First-principles data

Formula, Space group, Theory, Volume per atom [Å^3/atom]
orthorhombic CdMg2S3, Fdd2, HSE06, 23.5
cubic Co24Mn5, I-43m, r²SCAN, 11.3